When an In atom (bonded to 5 O; to 4 O without the defect; 2.67 Å from the defect) at interstitial H (charge +1; as a hydroxyl; nearest metals Zn at 2.6 Å, In at 2.6 Å, In at 2.7 Å, Ga at 3.4 Å and Ga at 3.4 Å) in a-InGaZnO4 model prepared by cooling at 270 K/ps is calculated with DFT (r2SCAN) (remark: such values missed their lab check, which had only other elements; a learned potential made the glass), the quadrupole coupling C_Q of ¹¹⁵In is -301 MHz and the field-gradient asymmetry η is 0.23.